{"compound": "TiW6", "space_group": "R-3m", "method": "HSE06 hybrid DFT", "density of states within about 0.4 eV of the Fermi level [states/eV per atom]": 0.371}
{"compound": "Sr2Mg5In3", "space_group": "P-4m2", "method": "MVS", "remark": "doubtful", "density of states within about 0.4 eV of the Fermi level [states/eV per atom]": 0.453}